{"compound": "TiOF", "space_group": "P4/mmm, no. 123", "method": "r2SCAN meta-GGA", "width of the transparency window above the lowest plasmon [eV]": 2.00, "spectral bandwidth of optical hyperbolicity [eV]": 0.70, "chroma C*": 31, "CIELAB lightness": 75, "a* (CIE 1976 L*a*b*)": 3, "CIELAB b*": 31}
{"compound": "NbTaZnO6", "space_group": "P2_12_12, no. 18", "method": "HSE06 hybrid DFT", "formation enthalpy [eV atom⁻¹]": -2.57}
{"compound": "kyanite (Al2SiO5)", "system": "temperature: 300, mass of: O, mass: 4.0", "method": "Boltzmann equation in r2SCAN, with O's mass set to 4", "directionally averaged κ_L at 300 K from the r2SCAN phonon BTE with one element's mass altered [W m⁻¹ K⁻¹]": 42.09, "maximum directional κ_L at 300 K from the r2SCAN phonon Boltzmann transport equation with one element's mass modified [W m⁻¹ K⁻¹]": 48.66, "smallest principal component of the lattice thermal conductivity tensor at 300 K from the Boltzmann transport equation with r²SCAN and a modified mass for one element [W m⁻¹ K⁻¹]": 37.99, "lattice thermal conductivity anisotropy κ_max/κ_min at 300 K with one element's mass changed (BTE, r2SCAN)": 1.28, "r2SCAN BTE isotope-pure κ_ph at T = 300 K, averaged over directions, with one element assigned a different mass [W m⁻¹ K⁻¹]": 42.25, "average frequency-normalised phonon broadening at 300 K from Boltzmann transport in r2SCAN with a modified mass for one element [%]": 0.76}
{"compound": "Ca2BaPN", "space_group": "P6_3/mmc, no. 194", "method": "r2SCAN meta-GGA", "magnetization M [μB per atom]": 0.00}
{"compound": "CsAl3GeSb2", "space_group": "P42/mmc", "system": "temperature: 300", "method": "r2SCAN meta-GGA", "phonon thermal conductivity along the c axis at 300 K from r2SCAN Boltzmann transport calculations [W m⁻¹ K⁻¹]": 1.83}
{"compound": "Pt2BeGa2", "space_group": "P-3m1", "system": "(0001) surface", "method": "DFT (PBEsol)", "γ_surf [J/m²]": 1.27}
{"compound": "Co4Mn3ScSb4", "space_group": "P-43m, no. 215", "method": "r2SCAN meta-GGA", "bulk modulus K [GPa]": 92}
{"compound": "stannite ZnCu2GeS4", "method": "strained cells' levels (r2SCAN, without spin-orbit coupling)", "hole deformation potential [eV]": 1.7}
{"compound": "Ge3SiH4", "space_group": "P3m1", "method": "r2SCAN+rVV10", "magnetization M [μB per atom]": 0.00}
{"compound": "MnAl3Sb3Se", "space_group": "Pmm2", "method": "HSE06 hybrid DFT", "calculated band gap [eV]": 1.52}
{"compound": "V2TiO7", "space_group": "C2/c, no. 15", "method": "r2SCAN+U", "bulk modulus K [GPa]": 153}
{"compound": "AlGaCu2S4", "space_group": "I-4, no. 82", "method": "r2SCAN with the gap of HSE06, with independent particles", "extinction coefficient k of the film at 193 nm": 1.02, "193 nm refractive index (RI) of the film": 2.60}
{"compound": "LiNi3", "space_group": "Imm2", "method": "r2SCAN, Reuss's bound at 300 K", "bulk modulus in the Reuss approximation at T = 300 K from the r2SCAN meta-GGA [GPa]": 138.7}
{"compound": "CoCrB3", "space_group": "Cmcm, no. 63", "method": "r2SCAN meta-GGA", "magnetization M [μB per atom]": 0.00}
{"compound": "Al5AsP4", "space_group": "I-4", "method": "HSE06 hybrid DFT", "calculated minimum direct energy gap [eV]": 2.62, "calculated band-gap energy (incl. SOC) [eV]": 2.18, "mass density [g/cc]": 2.64, "decomposition energy ΔE_d (compound minus competing phases) [meV/atom]": 3}
{"compound": "GeSi2O6", "space_group": "P43212", "method": "HSE06 hybrid DFT", "calculated band gap [eV]": 6.71}
{"compound": "CuCdAlTe3", "space_group": "Cm", "method": "r2SCAN+rVV10", "formation enthalpy [eV atom⁻¹]": -0.42}
{"compound": "Sn2ZrO6", "space_group": "Cmmm, no. 65", "system": "(1 1 0) surface", "method": "r2SCAN meta-GGA", "γ_surf [J/m²]": 1.47}
{"compound": "orthorhombic I TiO2", "method": "r2SCAN+U", "calculated band gap [eV]": 2.77, "experiment": "band gap = 3.3 eV (brookite, approximate value)"}
{"compound": "CuHgZnInTe4", "space_group": "I-4", "method": "r2SCAN meta-GGA", "bulk modulus K [GPa]": 47}
{"compound": "AlIn3F6", "space_group": "R-3, no. 148", "system": "(10-11) surface", "method": "r2SCAN meta-GGA", "γ_surf [J/m²]": 0.07}
{"compound": "GeSiO4", "space_group": "P2/c, no. 13", "system": "(1 1 0) surface", "method": "r2SCAN meta-GGA", "γ_surf [J/m²]": 1.50}
{"compound": "MnCoNi6", "space_group": "P4/mmm", "method": "r2SCAN meta-GGA", "volume [Å³/atom]": 10.9}
{"compound": "PbZn11", "space_group": "I4_1/amd, no. 141", "method": "r2SCAN meta-GGA", "volume [Å³/atom]": 16.0}
{"compound": "BeMgTe2", "space_group": "I-42d, no. 122", "system": "temperature: 300", "method": "Boltzmann equation in r2SCAN+rVV10", "average lattice thermal conductivity at 300 K (r2SCAN+rVV10) [W m⁻¹ K⁻¹]": 15.3, "κ_lat along the lowest-conductivity axis (T = 300 K, BTE, r²SCAN) [W m⁻¹ K⁻¹]": 14.08, "max/min LTC anisotropy at 300 K (DFT-r2SCAN + BTE)": 1.13, "mean relative phonon linewidth at 300 K (BTE, r2SCAN) [%]": 0.48, "ratio of coherence conductivity κ_c to total lattice thermal conductivity κ_L at 300 K (BTE with the r2SCAN functional) [%]": 0.74}
{"compound": "CaHg3BrF", "space_group": "P4/nmm", "method": "r2SCAN meta-GGA", "magnetization M [μB per atom]": 0.00}
{"compound": "SnNb2Sc2C3", "space_group": "P6_3/mmc, no. 194", "system": "(10-10) surface", "method": "DFT (PBEsol)", "work function Φ [eV]": 3.45}
{"compound": "Zn3Hg3Se2S4", "space_group": "P-4m2, no. 115", "method": "r2SCAN meta-GGA", "magnetization M [μB per atom]": 0.00}
{"compound": "WMoTc2", "space_group": "Fm-3m", "method": "r2SCAN meta-GGA", "formation enthalpy [eV atom⁻¹]": 0.06}
{"compound": "PtBe5Te6", "space_group": "P4_2/mmc, no. 131", "method": "r2SCAN meta-GGA", "mass density [g/cc]": 5.98, "decomposition energy ΔE_d (compound minus competing phases) [meV/atom]": 40, "cohesive energy per atom [eV atom⁻¹]": 3.63}
{"compound": "CdHgS2", "space_group": "I-42d, no. 122", "system": "temperature: 300, grain: 50, mass of: Hg, mass: 112.4", "method": "Boltzmann equation in PET-MAD, on a structure that the potential relaxed and DFT didn't, with Hg's mass set to 112.4", "κ_C/(κ_P + κ_C) at T = 300 K (MLIP-based phonon BTE, mass substitution on one element) [%]": 16.08, "four-phonon scattering fraction for heat-carrying phonons at 300 K (BTE, MLIP, one element's mass changed) [%]": 41.5, "phonon mean free path at 50% cumulative lattice thermal conductivity at 300 K (BTE, machine-learning potential, one element's mass changed) [nm]": 7.1, "phonon BTE thermal conductivity in the a direction at 300 K from an ML potential with a modified mass for one atomic species [W m⁻¹ K⁻¹]": 1.00, "BTE-calculated LTC along the b axis at 300 K using a machine-learned force field with one element assigned a different mass [W m⁻¹ K⁻¹]": 1.00, "c-axis κ_L at 300 K (MLIP, phonon BTE, one element's mass modified) [W m⁻¹ K⁻¹]": 1.11}
{"compound": "MgBaSi", "space_group": "P4/nmm, no. 129", "method": "r2SCAN, with independent particles", "extinction coefficient k of the film at 365 nm": 2.95, "365 nm refractive index (RI) of the film": 2.78}